Calculated properties

With r²SCAN, we obtain for Cd<sub>2</sub>Nb<sub>2</sub>O<sub>7</sub> (cadmium niobate) (No. 227) a calculated density of 6.19 g/cm^3, a signed distance to the hull of all other phases (positive above) of 13 meV atom⁻¹ and an E<sub>coh</sub> of 5.52 eV atom⁻¹. In the lab, it shows a density of 6.28 g/cm³ (cubic, 298 K).
Calculations on Cs2NaTa(O2)4 (I-42m) with r²SCAN yield a calculated density of 4.87 g/cm^3, a signed distance to the hull of all other phases (positive above) of 201 meV atom⁻¹ and an E<sub>coh</sub> of 4.24 eV atom⁻¹.
Calculations on the lithium tantalum selenide LiTa<sub>2</sub>Se<sub>4</sub> (No. 164) with PBE+D3 yield a calculated density of 8.61 g/cm^3 and an electronic DOS g(E<sub>F</sub>) of 0.45 per eV per atom.
Calculations on LiTiON (No. 57) (NSP calculation) with r²SCAN yield a calculated density of 3.27 g/cm^3 and an E<sub>coh</sub> of 5.69 eV atom⁻¹.
With r²SCAN, we obtain for CaNi<sub>2</sub>Pt<sub>3</sub> intermetallic (No. 191) a calculated density of 12.54 g/cm^3, a signed distance to the hull of all other phases (positive above) of 63 meV atom⁻¹, an E<sub>coh</sub> of 5.24 eV atom⁻¹ and an electronic DOS g(E<sub>F</sub>) of 0.58 per eV per atom.
With r²SCAN, we obtain for Ra<sub>3</sub>Au<sub>2</sub> intermetallic (No. 148) a calculated density of 8.54 g/cm^3, a signed distance to the hull of all other phases (positive above) of 12 meV atom⁻¹, an E<sub>coh</sub> of 2.83 eV atom⁻¹ and an electronic DOS g(E<sub>F</sub>) of 0.67 per eV per atom.
Calculations on MgGa2Se4 (I-4) with r2SCAN+rVV10 yield a calculated density of 4.54 g/cm^3, a signed distance to the hull of all other phases (positive above) of -8 meV atom⁻¹ and an E<sub>coh</sub> of 3.59 eV atom⁻¹.
Calculations on spinel cadmium indium oxide (No. 227) with r²SCAN yield a calculated density of 6.93 g/cm^3, a signed distance to the hull of all other phases (positive above) of -17 meV atom⁻¹ and an E<sub>coh</sub> of 4.16 eV atom⁻¹. Measurements on it find a density of 6.92 g/cm³ (spinel, powder).
With r2SCAN+rVV10, we obtain for KMn<sub>2</sub>PSe (No. 63) a calculated density of 3.81 g/cm^3 and an E<sub>coh</sub> of 3.73 eV atom⁻¹.
With rev-vdW-DF2, we obtain for CaBiS<sub>2</sub>I (No. 12) a calculated density of 5.09 g/cm^3 and a signed distance to the hull of all other phases (positive above) of 25 meV atom⁻¹.
With r²SCAN, we obtain for the lithium cobalt germanide Li<sub>2</sub>CoGe (No. 216) a calculated density of 4.70 g/cm^3, a signed distance to the hull of all other phases (positive above) of 117 meV atom⁻¹, an E<sub>coh</sub> of 3.11 eV atom⁻¹ and an electronic DOS g(E<sub>F</sub>) of 0.25 per eV per atom.
With r²SCAN, we obtain for the rubidium tin fluoride RbSnF<sub>3</sub> (No. 160) a calculated density of 3.34 g/cm^3, a signed distance to the hull of all other phases (positive above) of 66 meV atom⁻¹ and an E<sub>coh</sub> of 3.97 eV atom⁻¹.